Computed values

Formula  Symmetry  Case  Functional  Remark  Result
rutile GeO2  -  oxygen monovacancy next to a silicon substitutional on germanium (VO–SiGe), charge +2, atom: O with 1 Si at 1.65 Å and 2 Ge at 1.89 Å, 1.7 Å from the defect  HSE06 ΔSCF on r2SCAN geometries  such values missed their lab check  O 1s XPS chemical shift relative to the defect-free host 1.40 eV
reaction chain-C6* → 2 CCC* on Si-terminated MnP-type RhSi(011) (axes b < a < c)  -  chain-C6: a chain of bare carbon atoms  rev-vdW-DF2  not checked against measurements  energy change of the surface reaction, each species adsorbed on its own 0.87 eV
low-density amorphous structure of InGaZnO4 at 5.53 grams per cubic centimetre  -  O atom (bonded to 1 In, 2 Ga and 1 Zn at 1.91 to 2.23 Å), no defects, quench #6  r2SCAN meta-GGA  such values missed their lab check; a learned potential made the glass  C_Q (e²qQ/h) of ¹⁷O 2.68 MHz; electric-field-gradient (EFG) asymmetry η 0.05
Sr3Au2  R-3  r2SCAN structure  LAK + Boltzmann transport with a constant mean free path  not checked against measurements  three-axis average of the transverse orbital MR at a field-mean free path product of 100 T nm 5.2 %; three-axis average of the transverse orbital MR at a field-mean free path product of 1000 T nm 97 %; orbital Δρ/ρ (B ∥ I, three-axis average, Bℓ = 100 T nm) 3.1 %; orbital Δρ/ρ (B ∥ I, three-axis average, Bℓ = 1000 T nm) 40 %
AlH3(N(CH3)3) adsorbed on Rh(111)  -  -  rev-vdW-DF2  this method missed its lab check  ΔE_ads (negative for stable adsorption) -4.02 eV; formation energy relative to Al(s), CH4(g), NH3(g) and H2(g) -1.41 eV
nitrogen-on-oxygen substitutional defect in amorphous indium-gallium-zinc oxide (In:Ga:Zn molar ratio of 3:2:1)  -  O site with d(O–Ga) = 2.00 Å and d(O–In) = 2.15, 2.17, 2.23 Å in the defect-free cell  HISS  a learned potential made the glass; not checked against measurements, and a related check on crystals missed; a single hole may be bound too weakly; one site in one model  charge-state transition level (+/0) under the CBM 1.21 eV; charge-state transition level (0/-) under the CBM 1.10 eV; charge-state transition level (+/0) referenced to the VBM 1.85 eV; charge-state transition level (0/-) referenced to the VBM 1.97 eV
ionization equilibrium [Pb(OH)(H2O)4]⁺ ⇌ H⁺ + [Pb(OH)2(H2O)2] + H2O in aqueous media  -  -  r2SCAN-D4/SMD//B3LYP-D4 with no outer waters and a literature proton hydration energy  the same calculation in ωB97M-V/SMD missed its lab check; the method's mean absolute error on like measurements is 4.0 log units  negative base-10 logarithm of the acid dissociation constant at 25 °C 8.6
intergranular B in hcp Ru (Σ7 (0001) twist boundary)  -  solute in interstitial positions, 2.26 per nm² of boundary area  PBEsol + Landauer transport  the same calculation in r2SCAN missed its lab check on pure metals' clean boundaries; the solute changed the boundary's structure; may not be converged  impurity-induced excess boundary resistance (resistance × area) -0.045 fΩ m²; resistance–area product (RA) 0.580 fΩ m²; 1 − T̄ (T̄ = mean electron transmission probability) 49.3 %; Landauer conductance per unit area 0.8502 ×10¹⁵ S/m²